Calculated properties

ordered Zn0.5Cd0.5SnO3 (R3) by r2SCAN meta-GGA (remark: doubtful: it includes the strain energy of another functional's geometry) -> mixing enthalpy with respect to R-3 CdSnO3 and R-3 ZnSnO3 9.918 meV per atom